Calculated properties

Calculations on Ti3AlN4 [Pm-3m] with r²SCAN yield a G-modulus of 200 GPa, a Young's modulus (Y) of 487 GPa, a ν of 0.22, a crystal density of 5.07 g/cc, a B of 287 GPa and a Ranganathan–Ostoja-Starzewski anisotropy index of 0.00.
With r²SCAN, we obtain for Pt2RuNi [Pmmm] a G-modulus of 114 GPa, a Young's modulus (Y) of 295 GPa, a ν of 0.30, a crystal density of 16.5 g/cc, a B of 239 GPa and a Ranganathan–Ostoja-Starzewski anisotropy index of 0.50.